{"formula": "C28H22N2O18Sm2", "sg": "P-1", "xc": "r2SCAN+rVV10", "electron density of states mass [m_e]": 11, "effective density of conduction states at 300 K [per cm³]": 9.6e+20, "distance to the next conduction band [eV]": 0.00, "hole mass [m_e]": 6.7, "hole density of states mass [m_e]": 6.3, "effective density of valence states at 300 K [per cm³]": 4e+20}
{"formula": "Sr3Fe3N5", "sg": "P-1", "xc": "r2SCAN meta-GGA", "electron density of states mass [m_e]": 7.3, "effective density of conduction states at 300 K [per cm³]": 4.9e+20, "distance to the next conduction band of its spin [eV]": 0.05, "hole mass [m_e]": 2.6, "hole density of states mass [m_e]": 2.7, "effective density of valence states at 300 K [per cm³]": 1.1e+20}
{"formula": "Rb5OsO6", "sg": "C2/m", "xc": "r2SCAN meta-GGA", "electron density of states mass [m_e]": 3.1, "effective density of conduction states at 300 K [per cm³]": 1.4e+20, "distance to the next conduction band of its spin [eV]": 0.06, "distance to the conduction bottom of the other spin [eV]": 0.21, "hole mass [m_e]": 10, "hole density of states mass [m_e]": 11}
{"formula": "CoGaAlS4", "sg": "P4122", "xc": "r2SCAN meta-GGA", "electron density of states mass [m_e]": 19, "effective density of conduction states at 300 K [per cm³]": 2.1e+21, "distance to the next conduction band of its spin [eV]": 0.00, "hole mass [m_e]": 6.4, "hole density of states mass [m_e]": 6.7, "effective density of valence states at 300 K [per cm³]": 4.3e+20}
{"formula": "C20H13NO2", "sg": "P21", "xc": "r2SCAN+rVV10", "electron density of states mass [m_e]": 3.3, "effective density of conduction states at 300 K [per cm³]": 1.5e+20, "distance to the next conduction band [eV]": 0.12, "hole mass [m_e]": 6.2, "hole density of states mass [m_e]": 8.8, "effective density of valence states at 300 K [per cm³]": 6.5e+20}
{"formula": "chalcopyrite ZnSnSb2", "xc": "r2SCAN+rVV10", "electron density of states mass [m_e]": 0.023, "effective density of conduction states at 300 K [per cm³]": 8.6e+16, "distance to the next conduction band [eV]": 0.54, "hole mass [m_e]": 0.27, "hole density of states mass [m_e]": 0.86, "effective density of valence states at 300 K [per cm³]": 2e+19, "observed": "hole mass 0.25 m_e (valence band B)"}
{"formula": "CaFeGe2O6", "sg": "P21/c", "xc": "r2SCAN+U", "electron density of states mass [m_e]": 0.40, "effective density of conduction states at 300 K [per cm³]": 6.3e+18, "distance to the next conduction band of its spin [eV]": 1.37, "hole mass [m_e]": 44, "hole density of states mass [m_e]": 17, "effective density of valence states at 300 K [per cm³]": 1.7e+21}
{"formula": "Ba3TeO6", "sg": "R-3", "xc": "r2SCAN meta-GGA", "electron density of states mass [m_e]": 0.57, "effective density of conduction states at 300 K [per cm³]": 1.1e+19, "distance to the next conduction band [eV]": 1.22, "hole mass [m_e]": 3.0, "hole density of states mass [m_e]": 6.4, "effective density of valence states at 300 K [per cm³]": 4.1e+20}
{"formula": "Cs2EuAt4", "sg": "I4/mmm", "xc": "r2SCAN+rVV10", "electron density of states mass [m_e]": 0.28, "effective density of conduction states at 300 K [per cm³]": 3.8e+18, "distance to the next conduction band of its spin [eV]": 0.13, "hole density of states mass [m_e]": 37, "effective density of valence states at 300 K [per cm³]": 5.6e+21, "distance to the next valence band of its spin [eV]": 0.00}
{"formula": "LiMgIrH6", "sg": "P-43m", "xc": "r2SCAN meta-GGA", "electron density of states mass [m_e]": 1.2, "effective density of conduction states at 300 K [per cm³]": 3.4e+19, "distance to the next conduction band [eV]": 0.00, "hole mass [m_e]": 1.6, "hole density of states mass [m_e]": 7.4, "effective density of valence states at 300 K [per cm³]": 5e+20}
{"formula": "CsNaCeS3", "sg": "P21/m", "xc": "r2SCAN+rVV10", "electron density of states mass [m_e]": 27, "effective density of conduction states at 300 K [per cm³]": 3.5e+21, "distance to the next conduction band [eV]": 0.00, "hole mass [m_e]": 4.0, "hole density of states mass [m_e]": 3.5, "effective density of valence states at 300 K [per cm³]": 1.6e+20}
{"formula": "LiMgP", "sg": "Pnma", "xc": "r2SCAN meta-GGA", "electron density of states mass [m_e]": 0.60, "effective density of conduction states at 300 K [per cm³]": 1.2e+19, "distance to the next conduction band [eV]": 0.00, "hole mass [m_e]": 0.77, "hole density of states mass [m_e]": 1.8, "effective density of valence states at 300 K [per cm³]": 6.2e+19}
{"formula": "CsCuSc2S4", "sg": "Cmcm", "xc": "r2SCAN meta-GGA", "electron density of states mass [m_e]": 1.7, "effective density of conduction states at 300 K [per cm³]": 5.7e+19, "distance to the next conduction band [eV]": 0.00, "hole mass [m_e]": 1.7, "hole density of states mass [m_e]": 3.1, "effective density of valence states at 300 K [per cm³]": 1.3e+20}
{"formula": "Tm2S3", "sg": "Ia-3", "xc": "r2SCAN meta-GGA", "electron density of states mass [m_e]": 0.57, "effective density of conduction states at 300 K [per cm³]": 1.1e+19, "distance to the next conduction band [eV]": 0.55, "hole mass [m_e]": 1.5, "hole density of states mass [m_e]": 3.2, "effective density of valence states at 300 K [per cm³]": 1.4e+20}
{"formula": "Cs2NiFe(CN)6", "sg": "Fm-3m", "xc": "r2SCAN meta-GGA", "electron density of states mass [m_e]": 8.8, "effective density of conduction states at 300 K [per cm³]": 6.6e+20, "distance to the next conduction band of its spin [eV]": 0.00, "distance to the conduction bottom of the other spin [eV]": 1.50, "hole mass [m_e]": 4.3, "hole density of states mass [m_e]": 14}
{"formula": "CsK2Sn2Br7", "sg": "Imm2", "xc": "r2SCAN+rVV10", "electron density of states mass [m_e]": 1.3, "effective density of conduction states at 300 K [per cm³]": 3.8e+19, "distance to the next conduction band [eV]": 0.29, "hole mass [m_e]": 0.53, "hole density of states mass [m_e]": 1.3, "effective density of valence states at 300 K [per cm³]": 3.8e+19}